| Crystal | Symmetry | Case | Method | Result |
|---|---|---|---|---|
| orthorhombic Li₄ZnN₂ | Immm | no spin | DFT (r2SCAN) | density 2.21 g cm⁻³; crystal binding energy relative to isolated atoms 2.92 eV/atom |
| cubic ScMnBe₄ | F4̄3m | - | DFT (r2SCAN) | density 3.45 g cm⁻³; energy above the lowest-energy combination of other phases 32 meV atom⁻¹; crystal binding energy relative to isolated atoms 3.91 eV/atom; density of states at the Fermi energy 0.60 per eV per atom |